{"compound": "monoclinic Cs2K2Cd4AsP3", "space_group": "Cm, No. 8", "method": "DFT (PBEsol)", "atomic volume [Å³/atom]": 29.9}
{"compound": "monoclinic AlIn2GaPSb3", "space_group": "Pm, No. 6", "method": "rev-vdW-DF2", "mean density of states in a window of roughly ±0.4 eV centred on E_F [states/eV per atom]": 0.123}
{"compound": "tetragonal CaWSe4", "space_group": "I4_1/a, No. 88", "method": "DFT (PBEsol)", "electron effective mass m* [mₑ]": 0.76}
{"compound": "rhombohedral LaOsH6", "space_group": "R-3m, No. 166", "method": "HISS", "magnetic moment per atom [Bohr magnetons per atom]": 0.12}
{"compound": "PbHg3ZnS5", "space_group": "R3m", "system": "on the lattice of CdHg3ZnS5", "method": "r2SCAN meta-GGA", "lowest Γ-point phonon frequency excluding acoustic modes (imaginary reported as negative) [cm^-1]": -29.50}
{"compound": "HfZrTiSe6", "space_group": "P312", "method": "HSE06+D3(BJ)", "calculated minimum direct band gap [eV]": 1.211}
{"compound": "LaAl3", "space_group": "R-3m", "method": "DFT-LDA", "remark": "doubtful: it includes the strain energy of another functional's geometry", "structural energy difference relative to the P63/mmc form [meV atom⁻¹]": 57.61}
{"compound": "tetragonal Pd4Ni", "space_group": "I4/mmm, No. 139", "method": "HSE06 hybrid DFT", "enthalpy of formation [eV/atom]": -0.17}
{"compound": "tetragonal RbBr2", "space_group": "I4/mmm, No. 139", "method": "DFT (PBEsol)", "lowest Γ-point phonon frequency excluding acoustic modes (imaginary reported as negative) [cm^-1]": 16.10}
{"compound": "rhombohedral Ni3Sn2Pb", "space_group": "R32, No. 155", "method": "HSE06 hybrid DFT", "enthalpy of formation [eV/atom]": -0.17}
{"compound": "cubic MgPtCuSn", "space_group": "F-43m, No. 216", "method": "HSE06 hybrid DFT", "remark": "without LO-TO splitting", "top zone-centre optical mode [cm^-1]": 248}
{"compound": "tetragonal ReAlGe", "space_group": "P4/nmm, No. 129", "system": "in the unit cell of ReAlSi", "method": "HSE06 hybrid DFT", "calculated minimum direct band gap [eV]": 1.506}
{"compound": "tetragonal CsBaBi", "space_group": "P4/nmm, No. 129", "method": "optB88-vdW", "atomic volume [Å³/atom]": 56.2}
{"compound": "rhombohedral TiAsPS6", "space_group": "R3, No. 146", "method": "HSE06+D3", "crystallographic density D_x [g/cm3]": 2.720, "mean distance to the closest neighbouring atom [Å]": 2.125, "cell parameter a [Å]": 6.090, "cell parameter along the c axis [Å]": 19.74, "average nearest-neighbor distance around P (CN = 4) [Å]": 2.078, "average nearest-neighbor distance around As (CN = 4) [Å]": 2.182}
{"compound": "tetragonal TaRu5Si4", "space_group": "P4/mmm, No. 123", "system": "biaxially strained by -0.75% in the (110) plane", "method": "HSE06 hybrid DFT", "mean density of states in a window of roughly ±0.2 eV centred on E_F [states/eV per atom]": 0.291, "half-trace of the in-plane stress tensor (compression negative) [GPa]": -2.681}
{"compound": "rhombohedral KLi2Sb", "space_group": "R3m, No. 160", "method": "B3LYP", "calculated minimum direct band gap [eV]": 1.484}
{"compound": "hR24-WB3", "space_group": "R-3m", "method": "DFT (PBEsol)", "mean density of states in a window of roughly ±0.2 eV centred on E_F [states/eV per atom]": 0.101, "Voigt–Reuss–Hill shear modulus [GPa]": 247.5, "aggregate Young's modulus Y (VRH) [GPa]": 582.7, "elastic constant C11 [GPa]": 652.5, "elastic constant C12 [GPa]": 109.7, "elastic constant C13 [GPa]": 179.7}
{"compound": "cubic Ti6InPb", "space_group": "Pm-3, No. 200", "method": "PET-OMAD-S (machine-learned potential)", "enthalpy of formation [eV/atom]": -0.14}
{"compound": "monoclinic Ga3BiSe4Te2", "space_group": "Cm, No. 8", "method": "r2SCAN+rVV10", "remark": "without LO-TO splitting", "top zone-centre optical mode [cm^-1]": 289}
{"compound": "trigonal TaTiN2", "space_group": "P321, No. 150", "method": "WC", "mean density of states in a window of roughly ±0.4 eV centred on E_F [states/eV per atom]": 0.414}
{"compound": "trigonal SrCa2Sb2", "space_group": "P-3m1, No. 164", "method": "DFT (PBEsol)", "remark": "without LO-TO splitting", "top zone-centre optical mode [cm^-1]": 191}
{"compound": "orthorhombic Fe2InB2", "space_group": "Cmmm, No. 65", "system": "in the unit cell of Fe2AlB2", "method": "r2SCAN+SOC", "calculated band gap [eV]": 0.00}
{"compound": "orthorhombic Cs2PdSe2", "space_group": "Immm, No. 71", "method": "WC", "atomic volume [Å³/atom]": 31.2}
{"compound": "tetragonal SrMgRh2N2", "space_group": "P4/mmm, No. 123", "method": "PET-OMAD-S (machine-learned potential)", "remark": "without LO-TO splitting", "top zone-centre optical mode [cm^-1]": 802}
{"compound": "rhombohedral Cd5SSeTe3", "space_group": "R3m, No. 160", "method": "HISS", "calculated band gap [eV]": 1.33}
{"compound": "rhombohedral Ag3AuSe2", "space_group": "R32, No. 155", "method": "HLE16", "electron effective mass m* [mₑ]": 0.39}
{"compound": "rhombohedral GaAl2B2Sb5", "space_group": "R3m, No. 160", "method": "DFT-LDA", "enthalpy of formation [eV/atom]": 0.24}
{"compound": "monoclinic OsTlOCl4", "space_group": "C2/m, No. 12", "system": "biaxially strained by +3% in the (100) plane", "method": "rVV10", "calculated band gap [eV]": 0.00}
{"compound": "orthorhombic Zr3NiO", "space_group": "Cmcm, No. 63", "system": "ε_biax = +1.5% in the (010) plane, all other strains zero", "method": "DFT (PBEsol)", "remark": "without LO-TO splitting", "top zone-centre optical mode [cm^-1]": 413}
{"compound": "monoclinic Pb2Sn2HgSe5", "space_group": "Cm, No. 8", "system": "in the unit cell of Pb2Sn2HgS5", "method": "LAK", "calculated band gap [eV]": 0.57}
{"compound": "tetragonal AgInAt4", "space_group": "I-4, No. 82", "system": "biaxially strained by -1.6% in the (001) plane", "method": "r2SCAN0+SOC", "calculated band gap [eV]": 2.01}
{"compound": "trigonal Rb2La2SSe3", "space_group": "P3m1, No. 156", "system": "in the unit cell of Cs2La2SSe3", "method": "HSE06 hybrid DFT", "calculated minimum direct band gap [eV]": 3.491}